Computed values

formula, case, method, remark, work function [eV]
SnZrSe2Te2, two-dimensional (2D) nanosheet, DFT (r2SCAN), doubtful, 5.66